DFT results

compound; symmetry; functional; mean atomic volume [Å³/atom]
YNiGe2; Cmcm; DFT (r2SCAN); 17.6
fergusonite lutetium niobate; -; DFT (r2SCAN); 11.9
KIr2As2; I4/mmm; DFT (r2SCAN); 21.7
NaSrMoN3; Pna21; DFT (r2SCAN); 16.9
Nb2VN3; P-62m; DFT (r2SCAN); 10.9
lithium zirconium chloride (Li2ZrCl6); R-3; r2SCAN+D4; 22.9
PdZr2SeS3; Pm; DFT (r2SCAN); 21.6
Er2PdSn6; Cmmm; DFT (r2SCAN); 24.6
YBe3Al2; Cmmm; DFT (r2SCAN); 14.2
Cs3CuGe4; Cmcm; DFT (r2SCAN); 35.7
HgTaS2; P-6m2; r2SCAN+rVV10; 21.5
Na6HS2F; Fm-3m; r2SCAN+rVV10; 16.6